First-principles data

Formula & Symmetry & Case & Theory & Remark & Result & experiment \\
\hline
MoSi2-type Au2Al & - & Mo_Al, substitution level 1/9 & r2SCAN meta-GGA & doubtful & net spin moment of the cell 1.306 μB & - \\
intermetallic Sr5Ca2(110) surface & #12 & 10.6 Å thick film & HSE06 hybrid DFT & - & density of states within about 0.2 eV of the Fermi level 1.117 states/eV per atom & - \\
Mn & #217 & Zn_Mn (site 3 of 4), substitution level 1/29 & DFT (PBEsol) & doubtful: the cells may be in different spin or electronic states, so their differences needn't come from the stated change & substitution energy 1.41 eV & - \\
Ti2IrPtCu2Al2 & P-4m2 & Pb substituting for Al, 1 in 8 & r²SCAN+rVV10 & - & density of states within about 0.4 eV of the Fermi level 0.459 states/eV per atom & - \\
chromium cobalt germanide (Cr2CoGe) & #216 & - & MACE-MPA-0 (machine-learned potential) & - & volume 11.8 Å³ per atom & - \\
intermetallic La2AgGa10 & #12 & - & DFT (PBEsol) & - & density of states within about 0.4 eV of the Fermi level 0.310 states/eV per atom & - \\
intermetallic Mg9In2Al & #123 & Ca_Mg (site 1 of 4), substitution level 1/36 & r2SCAN meta-GGA & - & substitution energy -0.05 eV & - \\
Y2InN & Cmcm & (110) surface, 10.3 Å film & mBEEF & - & density of states within about 0.2 eV of the Fermi level 0.644 states/eV per atom & - \\
CsCl-type CoSi & #221 & Mn_Co, substitution level 1/16 & MS-B86bl & doubtful: it includes the strain energy of another functional's geometry & substitution energy -0.22 eV & - \\
AgHg2GaS2Se2 & #8 & - & HSE06 hybrid DFT & - & volume 25.7 Å³ per atom & - \\
Nb4InTe4Se4 & F-43m & neutral Nb vacancy, 52-atom cell & r2SCAN meta-GGA & doubtful: the cells may differ in a second way, such as a distortion that only some of them made, so their differences needn't come from the stated change & density of states within about 0.4 eV of the Fermi level 0.483 states/eV per atom & - \\
Ga2NAs & #160 & neutral V_As, 28-atom supercell & r2SCAN meta-GGA & - & mean outward shift of the defect site's first shell of neighbours -0.205 Å; largest shift of a host atom 0.453 Å & - \\
intermetallic Zr6NbBi & #38 & - & DFT (PBEsol) & - & transverse speed of sound in a polycrystal 1.768 km/s; elastic Debye temperature 213.2 K & - \\
zinc tantalum oxide (ZnTa2O6) & #44 & (100) surface plane, 8.4 Å thick film & DFT (PBEsol) & - & electron affinity 3.70 eV & - \\
intermetallic TiPt2Zn2(100) surface & #12 & 9.2 Å thick film & r2SCAN meta-GGA & - & surface energy 1.76 J/m² & - \\
Mg2HgZnSe2S2 & #5 & - & r2SCAN meta-GGA & - & elastic Debye temperature 243.6 K & - \\
BiInSb2Te6 & #6 & atomically thin sheet, 2 layers thick & HSE06+D3(BJ) & doubtful & ionization energy 5.22 eV & - \\
AgOF & - & slab cut parallel to the (010) plane, ca. 10 Å thick, in the ordered crystal's own setting & DFT (PBEsol) & doubtful: the cell's symmetry or starting geometry may have kept it from a lower structure & calculated band gap 0.25 eV & - \\
intermetallic SrAu4Zn6 & #187 & Cd_Au (9-fold site), 8.33% Cd substitution & HSE06 hybrid DFT & - & density of states within about 0.4 eV of the Fermi level 0.329 states/eV per atom & - \\
InSiO3 & P-31m & (11-20) surface, 9.5 Å film & r²SCAN+D4 & - & surface energy 1.13 J/m² & - \\
Cd2SeTe & #31 & - & BLYP & - & volume 35.0 Å³ per atom & - \\
bcc Fe & Im-3m & (110) surface, 5.9 Å film & DFT-LDA & - & surface energy 3.27 J/m² & Fe (Im-3m): mean surface energy = 2.17 J/m² \\
gallium iodide (GaI2) & #5 & (100) surface plane, 12.4 Å thick film & HSE06 hybrid DFT & - & ionization energy 6.99 eV & - \\
TiSn2S2Se4 & #164 & Zr_Ti, substitution level 1/4 & DFT-LDA & - & calculated gap between filled and empty levels 0.000 eV & - \\
intermetallic CaNiIn4(110) surface & #63 & 4.2 Å thick film & HSE06 hybrid DFT & doubtful & density of states within about 0.2 eV of the Fermi level 0.547 states/eV per atom & - \\
titanium bismuth nitride (Ti6Bi2N) & - & slab cut parallel to the (0001) plane, ~14 Å thick, indexed on the ordered crystal's axes, outermost Bi replaced by Sb & DFT-LDA & doubtful & work function 4.12 eV & - \\
intermetallic AgSn(100) surface & #87 & 15.9 Å thick film & HSE06 hybrid DFT & - & density of states within about 0.2 eV of the Fermi level 0.354 states/eV per atom & - \\
sodium thallium niobium oxide (Na2TlNbO4) & #121 & - & HSE06 hybrid DFT & - & calculated widest gap near the Fermi level 4.585 eV; calculated gap between filled and empty levels 4.585 eV & - \\
MnSeF & #156 & atomically thin sheet, 3 layers thick & LDA+U & doubtful & work function 5.97 eV & - \\
intermetallic La6CoZn2 & #189 & - & HSE06 hybrid DFT & - & density of states within about 0.4 eV of the Fermi level 0.962 states/eV per atom & - \\
Ca4CuAg3Co2O4S4 & #21 & - & BEEF-vdW & doubtful & magnetic moment 0.19 μB per atom & - \\
scandium bismuth aluminum oxide (ScBi2AlO6) & #14 & - & r2SCAN meta-GGA & - & bulk modulus 182 GPa & - \\